{"formula": "ZnIn2S2Se2", "sg": "P1", "case": "phosphorus atom occupying a sulfur lattice site (site 2 of 2), substitution level 1/10", "xc": "r2SCAN+D3(BJ)-ATM", "remark": "doubtful: it includes the strain energy of another functional's geometry", "substitutional energy [eV]": 2.2}
{"formula": "cadmium tin diphosphide chalcopyrite", "case": "mercury atom occupying a cadmium lattice site, substitution level 1/8", "xc": "PET-MAD-S 1.6 (machine-learned potential)", "substitutional energy [eV]": 0.7}
{"formula": "tin tungsten molybdenum sulfide SnW2MoS8", "sg": "P-6m2", "case": "arsenic atom occupying a sulfur lattice site (site 2 of 4), substitution level 1/24", "xc": "rVV10", "substitutional energy [eV]": 1.8}
{"formula": "mullite-type Bi2Al4O9", "case": "silver atom occupying an aluminum lattice site (4-fold site), substitution level 1/8", "xc": "DFT (r2SCAN)", "substitutional energy [eV]": 10.0}
{"formula": "rhombohedral diindium trioxide", "case": "copper atom occupying an indium lattice site, substitution level 1/12", "xc": "DFT (r2SCAN)", "substitutional energy [eV]": 3.8}
{"formula": "powellite (calcium molybdenum oxide)", "case": "potassium atom occupying a calcium lattice site, substitution level 1/4", "xc": "r2SCAN+rVV10", "substitutional energy [eV]": 6.0}
{"formula": "β-gallium monoselenide", "case": "cobalt atom occupying a selenium lattice site, substitution level 1/16", "xc": "optPBE-vdW", "remark": "doubtful: it includes the strain energy of another functional's geometry", "substitutional energy [eV]": 3.8}
{"formula": "Cd7ZnSe5Te3", "sg": "Pm", "case": "Cl substituting for Se (site 2 of 5), 1 in 10", "xc": "DFT (r2SCAN)", "substitutional energy [eV]": 0.7}
{"formula": "TlSbSe2", "sg": "P1", "case": "P substituting for Se (site 1 of 8), 1 in 16", "xc": "DFT (r2SCAN)", "substitutional energy [eV]": 1.7}
{"formula": "cadmium mercury telluride Cd4Hg3Te7", "sg": "R3m", "case": "manganese atom occupying a cadmium lattice site (site 3 of 4), substitution level 1/12", "xc": "hybrid DFT (HSE06)", "substitutional energy [eV]": -0.3}
{"formula": "magnesium dicarbide", "sg": "P42/mnm", "case": "tellurium atom occupying a magnesium lattice site, substitution level 1/8", "xc": "SevenNet-l3i5 (machine-learned potential)", "substitutional energy [eV]": 3.3}
{"formula": "elemental rhodium", "case": "substitutional nickel dopant, substitution level 1/27", "xc": "DFT-PBEsol", "substitutional energy [eV]": 0.3}